Density: theory against experiment

### La4Ge3S12 (R3c)
| source | value | notes |
|---|---|---|
| r²SCAN+rVV10 | 4.34 g/cm³ | calculated |
| r²SCAN | 4.26 g/cm³ | calculated |
| lab | 4.37 g/cm³ | rhombohedral R3c, X-ray density |

### Na2CaZrSi2O7F2 (P21/c)
| source | value | notes |
|---|---|---|
| r²SCAN | 3.33 g/cm³ | calculated |
| lab | 3.33 g/cm³ | burpalite |

### tetradymite-type Bi2TeSe2
| source | value | notes |
|---|---|---|
| GGA-PBE | 6.9 g/cm³ | calculated |
| lab | 7.94 g/cm³ | tetradymite structure, from X-ray cell |

### NaGaO2 (Pna21)
| source | value | notes |
|---|---|---|
| r²SCAN+rVV10 | 4 g/cm³ | calculated |
| r²SCAN | 3.95 g/cm³ | calculated |
| HSE | 3.91 g/cm³ | calculated |
| GGA-PBEsol | 3.916 g/cm³ | calculated |
| r²SCANh | 3.98 g/cm³ | calculated |
| GGA-PBE | 3.767 g/cm³ | calculated |
| lab | 3.91 g/cm³ | β-NaFeO2 type |

### antifluorite Na2O
| source | value | notes |
|---|---|---|
| GGA-PBEsol | 2.435 g/cm³ | calculated |
| HSE | 2.46 g/cm³ | calculated |
| r²SCAN | 2.48 g/cm³ | calculated |
| r²SCANh | 2.5 g/cm³ | calculated |
| GGA-PBE | 2.356 g/cm³ | calculated |
| r²SCAN+rVV10 | 2.5 g/cm³ | calculated |
| r²SCAN0 | 2.54 g/cm³ | calculated |
| r²SCAN+U | 2.48 g/cm³ | calculated |
| lab | 2.395 g/cm³ | - |
| lab | 2.36 g/cm³ | - |
| lab | 2.39 g/cm³ | 298 K |

### Nd2Zr2O7 (Fd-3m)
| source | value | notes |
|---|---|---|
| r²SCAN+rVV10 | 6.35 g/cm³ | calculated |
| GGA-PBEsol | 6.504 g/cm³ | calculated |
| r²SCAN | 6.3 g/cm³ | calculated |
| lab | 6270 kg/m³, or 6.27 g/cm³ | - |
| lab | 6.34 g/cm³ | - |

### PdBi (P63/mmc)
| source | value | notes |
|---|---|---|
| r²SCAN+rVV10 | 11.75 g/cm³ | calculated |
| GGA-PBEsol | 11.85 g/cm³ | calculated |
| r²SCAN | 11.57 g/cm³ | calculated |
| GGA-PBE | 11.26 g/cm³ | calculated |
| lab | 11.88 g/cm³ | sobolevskite, X-ray density |

### (NH4)2S2O8 (P21/c)
| source | value | notes |
|---|---|---|
| r²SCAN+rVV10 | 2.1 g/cm³ | calculated |
| lab | 1.982 g/cm³ | single crystal, measured density |

### pyrite-type PtSb2 (Pa-3)
| source | value | notes |
|---|---|---|
| r²SCANh | 10.72 g/cm³ | calculated |
| GGA-PBEsol | 10.81 g/cm³ | calculated |
| DFT-LDA | 11 g/cm³ | calculated |
| r²SCAN | 10.59 g/cm³ | calculated |
| GGA-PBE | 10.37 g/cm³ | calculated |
| r²SCAN+rVV10 | 10.71 g/cm³ | calculated |
| lab | 10.964 g/cm³ | 300 K |

### U2Co3Si5 (Ibam)
| source | value | notes |
|---|---|---|
| r²SCAN | 8.91 g/cm³ | calculated |
| lab | 8.79 g/cm³ | X-ray density, X-ray diffraction |

### ThGe2 (Cmcm)
| source | value | notes |
|---|---|---|
| r²SCAN | 8.86 g/cm³ | calculated |
| lab | 8.64 g/cm³ | ZrSi2 type, pycnometry |
| lab | 8.66 g/cm³ | ZrSi2 type, X-ray |

### CeSi (Pnma)
| source | value | notes |
|---|---|---|
| r²SCAN | 5.71 g/cm³ | calculated |
| r²SCAN+rVV10 | 5.79 g/cm³ | calculated |
| GGA-PBE | 6.001 g/cm³ | calculated |
| GGA-PBEsol | 6.273 g/cm³ | calculated |
| lab | 5.67 g/cm³ | X-ray density |
| lab | 5.694 g/cm³ | X-ray |